Calculated properties

SrNiO2(0 0 1) surface in Cmcm, orthorhombic, 3.7 Å film
functional: DFT (PBEsol)
net magnetic moment: 0.25 μB/atom

alpha-Co
functional: PW91
net magnetic moment: 1.55 μB/atom
experiment: saturation moment per atom = 1.716 μB